{"formula": "Pb2SSe", "sg": "Pmn21", "case": "(100) surface plane, slab thickness = 4.3 Å", "xc": "DFT-PBEsol", "electron affinity [eV]": 3.27}
{"formula": "Hf2SnS6", "case": "neutral Sn-on-S antisite (Sn_S) (next to 2 Hf and 1 Sn) in a sheet, cell size N_atoms = 27", "xc": "WC", "remark": "doubtful: the k-points may have missed a band edge, or a crossing of bands", "electron affinity [eV]": 5.42}
{"formula": "α-cristobalite silica", "sg": "P41212", "case": "(100) surface plane, slab thickness = 7.5 Å", "xc": "DFT-PBEsol", "ionization potential [eV]": 7.98, "measured": "SiO2 (amorphous): ionisation energy = 9.4 eV"}
{"formula": "NbV3O8", "sg": "Pmm2", "xc": "DFT-PBEsol", "formation energy [eV per atom]": -2.45}
{"formula": "Al4PSb3", "sg": "Amm2", "xc": "PET-OMAD-S (machine-learned potential)", "volume [Å³ per atom]": 26.7}
{"formula": "In2Ga2SbP3", "sg": "Cmm2", "xc": "DFT (LDA)", "longitudinal speed of sound in a polycrystal [km/s]": 4.813, "transverse speed of sound in a polycrystal [km/s]": 2.656, "elastic Debye temperature [K]": 305.1}
{"formula": "Ge5Si", "sg": "P3m1", "xc": "PET-OMat-S (machine-learned potential)", "volume [Å³ per atom]": 23.2}
{"formula": "Sr2HfZrS2O4", "sg": "I4/m", "xc": "DFT (LDA)", "density [g/cm³]": 5.833, "mean distance to the nearest neighbour [Å]": 2.307, "lattice constant a [Å]": 5.712, "lattice constant c [Å]": 9.998, "mean distance from O to its 2 nearest neighbours [Å]": 2.068, "mean distance from S to its 2 nearest neighbours [Å]": 2.500}